Simulation summary

Task: estimate the r²SCAN result for Ga2AlP2As [Pmm2].
Answer: lattice constant a 3.912 Å, lattice constant b 3.912 Å and lattice constant c 16.58 Å

Q: What does MS0 give for orthorhombic NbW2Mo [Immm, orthorhombic]?
A: The density of states within about 0.2 eV of the Fermi level is 0.416 states/eV per atom and the mean Fermi velocity is 7.789 10⁵ m/s.

Task: estimate the MEAM (force field) result for triclinic Ni2Cu13 [P-1, triclinic].
Answer: volume 11.7 Å³/atom

Q: What does GGA-PBEsol give for the (110) surface of ScZrRuCo [F-43m] (6.7 Å film)?
A: The theoretical band gap is 0.00 eV.